We ran DFT (r2SCAN) on AgZnPS4 [Pna21] (remark: signs depend on the cell's orientation) and found that its piezoelectric strain coefficient d15 is -5.5 pC/N, its piezoelectric strain coefficient d24 is -6.7 pC/N, its piezoelectric strain coefficient d31 is -1.9 pC/N, its piezoelectric strain coefficient d32 is -2.3 pC/N and its piezoelectric strain coefficient d33 is 3.2 pC/N.